According to TASK, an O vacancy with added H near the interface of amorphous HfO2 on amorphous SiO2 (1.5 Å into the amorphous SiO2 from interface 1) (remark: one site in one model; the defect moves or rebonds away from this site; includes a wider rearrangement of the stack; the same calculation in HSE06 missed its lab check) has a transition level above valence band of amorphous HfO2 (+1/-1) of 3.78 eV.
At the TASK level, oxygen interstitial close to the amorphous HfO2/amorphous Al2O3 interface (5.8 Å into the amorphous HfO2 from interface 1, bonded to 3 Hf + 1 O at charge +2, bonded to 4 Hf at charge -2) (remark: one site in one model; the glass itself may hold the carrier; includes a wider rearrangement of the stack; the defect moves or rebonds away from this site; not converged with the cell's size; its depth differs with its charge; the same calculation in HSE06 missed its lab check) shows a transition level above valence band of amorphous HfO2 (0/-2) of 0.43 eV.